[r2SCAN+rVV10] clean IrO2(110) surface with an adsorbed Cu_6 cluster, most stable structure that is 3D or stands on the surface (remark: the program warned about an electronic state; the thin slab distorts): shortest Cu-Cu distance in the cluster = 2.33 Å, shortest bond length to surface O = 1.91 Å, cluster charge by Bader (QTAIM) partitioning = 1.89 e, Σm_Hirshfeld over the cluster atoms (spin only) = 0.0 μ_B, adhesion energy relative to the free cluster frozen in its supported geometry (positive = bound) = 11.78 eV